DFT results

SrMgAl4 (P6/mmm), (10-10) surface, 16.1 Å film
functional: PET-OMat-S (machine-learned potential)
surface energy per unit area: 0.87 J m⁻²

YScGa<sub>2</sub>N<sub>4</sub> (P2/m), V<sub>Y</sub><sup>×</sup>, periodic cell with 32 atoms
functional: MS-B86bl
net spin magnetic moment per cell: 3 μB
highest spin moment of any atom: 0.296 μB